First-principles data

the gas-phase dissociative ionization e⁻ + Mo(NtBu)Br → MoBr + NtBu⁺ (rearranged) + 2 e⁻ by CCSD(T)//ωB97X-D3(BJ) (remark: not checked against measurements; some of this molecule's thresholds have a large triples correction) => thermodynamic threshold energy at 0 K 11.08 eV
gas-phase dissociative electron attachment e⁻ + As(OH)(OiPr)2 → As(OiPr)2⁻ + OH by PBE0-D3(BJ)//ωB97X-D3(BJ) (remark: not checked against measurements) => thermodynamic threshold energy at 0 K 2.83 eV
electron-impact fragmentation of MoF5(SH) gas into the cation MoF4(SH)⁺ and the atomic anion F⁻ by CCSD(T)//ωB97X-D3(BJ) (remark: not checked against measurements; some of this molecule's thresholds have a large triples correction) => thermodynamic threshold energy at 0 K 9.35 eV
gas-phase dissociative ionization e⁻ + Hf(NHMe)(NMe2)3 → Hf(NMe2)3 + NHMe⁺ (rearranged) + 2 e⁻ by PBE0-D3(BJ)//ωB97X-D3(BJ) (remark: not checked against measurements) => thermodynamic threshold energy at 0 K 10.25 eV
gas-phase dissociative electron attachment e⁻ + SnEt2Cl → SnEt2⁻ + Cl by CCSD(T)//ωB97X-D3(BJ) (remark: not checked against measurements) => thermodynamic threshold energy at 0 K 2.16 eV
gas-phase ion-pair formation e⁻ + Nb(NMe2) → Nb⁻ + NMe2⁺ (rearranged) + e⁻ by PBE0-D3(BJ)//ωB97X-D3(BJ) (remark: not checked against measurements; an atom's spin-orbit lowering may be too small) => thermodynamic threshold energy at 0 K 8.77 eV
the gas-phase dissociative electron attachment e⁻ + MgCp(NEt2) → MgCp + NEt2⁻ by B2GP-PLYP-D3(BJ)//ωB97X-D3(BJ) (remark: not checked against measurements) => thermodynamic threshold energy at 0 K 2.37 eV
gas-phase dissociative ionization Pt(NH2)(acac) + e⁻ → Pt(NH2) + acac⁺ (rearranged) + 2 e⁻, acac: acetylacetonato by r²SCAN-D4//ωB97X-D3(BJ) (remark: not checked against measurements) => thermodynamic threshold energy at 0 K 12.11 eV
the gas-phase dissociative ionization e⁻ + Sb(NMe2) → Sb + NMe2⁺ (rearranged) + 2 e⁻ by CCSD(T)//ωB97X-D3(BJ) (remark: not checked against measurements; a ground state's spin is unsure) => thermodynamic threshold energy at 0 K 7.53 eV
gas-phase electron-impact loss of the hmds ligand as a rearranged cation from GeF(hmds), leaving neutral GeF with 2 e⁻ in the final state, hmds: bis(trimethylsilyl)amido by B2GP-PLYP-D3(BJ)//ωB97X-D3(BJ) (remark: not checked against measurements) => thermodynamic threshold energy at 0 K 9.74 eV
gas-phase dissociative ionization e⁻ + MgCp(OSiMe3) → Mg(OSiMe3)⁺ (rearranged) + Cp + 2 e⁻ by B2GP-PLYP-D3(BJ)//ωB97X-D3(BJ) (remark: not checked against measurements) => thermodynamic threshold energy at 0 K 10.65 eV
gas-phase dissociative electron attachment e⁻ + TiH(iPr)3 → TiH(iPr)2 + iPr⁻ by r²SCAN-D4//ωB97X-D3(BJ) (remark: not checked against measurements) => thermodynamic threshold energy at 0 K 2.65 eV
the gas-phase dissociative ionization e⁻ + Ti(OMe)4(NHMe2) → Ti(OMe)4 + HNMe2⁺ + 2 e⁻ by PBE0-D3(BJ)//ωB97X-D3(BJ) (remark: not checked against measurements) => thermodynamic threshold energy at 0 K 8.59 eV
gas-phase dissociative ionization e⁻ + SeH(NHtBu) → SeH + NHtBu⁺ (rearranged) + 2 e⁻ by CCSD(T)//ωB97X-D3(BJ) (remark: not checked against measurements) => thermodynamic threshold energy at 0 K 7.29 eV
ion-pair production in the gas phase (e + Ge(GeH3)Cl3 → GeH3⁺ + GeCl3⁻ + e) by CCSD(T)//ωB97X-D3(BJ) (remark: not checked against measurements) => thermodynamic threshold energy at 0 K 7.08 eV
the gas-phase dissociative electron attachment e⁻ + IrCp(CO)(thf) → Ir(CO)(thf) + Cp⁻, thf: tetrahydrofuran by B2GP-PLYP-D3(BJ)//ωB97X-D3(BJ) (remark: not checked against measurements) => thermodynamic threshold energy at 0 K 1.20 eV
the gas-phase dissociative ionization e⁻ + SiBr(NMe2)2 → SiBr(NMe2) + NMe2⁺ (rearranged) + 2 e⁻ by B2GP-PLYP-D3(BJ)//ωB97X-D3(BJ) (remark: not checked against measurements) => thermodynamic threshold energy at 0 K 7.72 eV
gas-phase ion-pair formation e⁻ + AlCl2(NMe2) → AlCl2⁻ + NMe2⁺ (rearranged) + e⁻ by B2GP-PLYP-D3(BJ)//ωB97X-D3(BJ) (remark: not checked against measurements) => thermodynamic threshold energy at 0 K 7.50 eV
electron-impact fragmentation of SeCl(NiPr2) gas into the cation Se(NiPr2)⁺ and the atomic anion Cl⁻ by B2GP-PLYP-D3(BJ)//ωB97X-D3(BJ) (remark: not checked against measurements) => thermodynamic threshold energy at 0 K 6.13 eV
gas-phase dissociative electron attachment e⁻ + SbCl2(OtBu) → SbCl(OtBu) + Cl⁻ by ωB97M-V//ωB97X-D3(BJ) (remark: not checked against measurements) => thermodynamic threshold energy at 0 K -0.09 eV
the gas-phase dissociative ionization e⁻ + GeCl3(NHMe) → GeCl2(NHMe)⁺ + Cl + 2 e⁻ by CCSD(T)//ωB97X-D3(BJ) (remark: not checked against measurements) => thermodynamic threshold energy at 0 K 11.30 eV
the gas-phase dissociative electron attachment e⁻ + TeMe(OSiMe3) → Te(OSiMe3) + CH3⁻ by ωB97M-V//ωB97X-D3(BJ) (remark: not checked against measurements) => thermodynamic threshold energy at 0 K 2.17 eV
gas-phase dissociative ionization e⁻ + Re(NMe2) → Re + NMe2⁺ (rearranged) + 2 e⁻ by r²SCAN-D4//ωB97X-D3(BJ) (remark: not checked against measurements) => thermodynamic threshold energy at 0 K 8.39 eV
gas-phase dissociative ionization e⁻ + Cu(acac)(NMe3) → Cu(acac) + NMe3⁺ + 2 e⁻, acac: acetylacetonato by PBE0-D3(BJ)//ωB97X-D3(BJ) (remark: not checked against measurements) => thermodynamic threshold energy at 0 K 8.83 eV